When the ordered W₀.₂₅Mo₀.₇₅N(112̄0) surface [P6̄m2] (7.1 Å thick layer) is calculated with DFT-PBEsol, the specific surface energy is 2.76 J/m².
When the (100) surface of NiB [Cmcm] (5.8 Å film) is calculated with DFT-PBE (remark: doubtful: it includes the strain energy of another functional's geometry), the specific surface energy is 2.22 J/m².
We ran DFT-PBEsol on the RuNbO₄(010) surface [Cmmm] (9.9 Å thick layer) and found that its specific surface energy is 0.82 J/m².
We ran DFT (LDA) on the ordered AlP₀.₈As₀.₂(100) surface [I4̄] (8.8 Å thick layer) (remark: doubtful: it includes the strain energy of another functional's geometry) and found that its specific surface energy is 1.65 J/m².